First-principles data

[r2SCAN] Zr₂Cr₃Fe in Amm2: elastic constant (C44) = 60.0 GPa, elastic constant (C55) = 47.3 GPa, elastic constant (C66) = 35.0 GPa
[r2SCAN] Pt3ZnB in R-3m: elastic constant (C11) = 330 GPa, elastic constant (C12) = 159 GPa, elastic constant (C13) = 116 GPa, elastic constant (C33) = 260 GPa, elastic constant (C44) = 44.7 GPa, elastic constant (C14) = 1.0 GPa
[r2SCAN] LaNiBN in P4/nmm: elastic constant (C11) = 239 GPa, elastic constant (C12) = 107 GPa, elastic constant (C13) = 137 GPa, elastic constant (C33) = 186 GPa, elastic constant (C44) = 72.3 GPa, elastic constant (C66) = 92.5 GPa
[r2SCAN+rVV10] CdS (cadmium sulfide) in I4/m (remark: elastically unstable): elastic constant (C11) = 66.0 GPa, elastic constant (C12) = 51.8 GPa, elastic constant (C13) = 32.8 GPa, elastic constant (C33) = 53.7 GPa, elastic constant (C44) = 8.5 GPa, elastic constant (C66) = 0.7 GPa
[r2SCAN+rVV10] W₃MoSe₂S₆ in P3m1: elastic constant (C11) = 238 GPa, elastic constant (C12) = 54.7 GPa, elastic constant (C13) = 10.4 GPa, elastic constant (C33) = 49.4 GPa, elastic constant (C44) = 16.0 GPa, elastic constant (C14) = 0.0 GPa
[r2SCAN] Ba₄Rh₂In₃ in C2/m: elastic constant (C11) = 42.2 GPa, elastic constant (C12) = 27.8 GPa, elastic constant (C13) = 14.8 GPa, elastic constant (C22) = 53.6 GPa, elastic constant (C23) = 23.8 GPa, elastic constant (C33) = 42.7 GPa
[r2SCAN] Sr4Zn3Si5 in P-6m2: elastic constant (C11) = 114 GPa, elastic constant (C12) = 37.5 GPa, elastic constant (C13) = 24.8 GPa, elastic constant (C33) = 90.5 GPa, elastic constant (C44) = 38.2 GPa
[r2SCAN] Rh₂IrSe₆ in C2/m: elastic constant (C46) = -4.6 GPa
[r2SCAN] Ba2NiRhGa6 in R-3m: elastic constant (C11) = 126 GPa, elastic constant (C12) = 53.3 GPa, elastic constant (C13) = 47.7 GPa, elastic constant (C33) = 120 GPa, elastic constant (C44) = 49.3 GPa, elastic constant (C14) = -19.9 GPa
[r2SCAN+U+rVV10] Ni(PF₆)₂ in P1̄: elastic constant (C44) = 22.4 GPa, elastic constant (C55) = 19.4 GPa, elastic constant (C66) = 24.4 GPa, elastic constant (C14) = -4.2 GPa, elastic constant (C15) = -2.1 GPa, elastic constant (C16) = -4.1 GPa
[r2SCAN] Sc₂Ru₃Zn in R3̄m: elastic constant (C11) = 259 GPa, elastic constant (C12) = 160 GPa, elastic constant (C13) = 98.3 GPa, elastic constant (C33) = 253 GPa, elastic constant (C44) = 44.6 GPa, elastic constant (C14) = 15.5 GPa
[r2SCAN] Y4Ni2SnGe4 in C2/m: elastic constant (C46) = 8.8 GPa